DFT results

formula & system & functional & remark & principal ¹⁷⁷Hf hyperfine value (smallest in size) [MHz] & principal ¹⁷⁷Hf hyperfine value (middle in size) [MHz] & principal ¹⁷⁷Hf hyperfine value (largest in size) [MHz] \\
\hline
monoclinic HfO₂ & Nb_Hf center, charge -1, spin 1, about C1 symmetry, nucleus: Hf with 7 O at 2.05 to 2.26 Å, 3.39 Å from the atom with the most spin & HSE & hardly checked against measurements for such a metal; the isotropic part lacks core polarization & 3.32 & 3.51 & 3.68 \\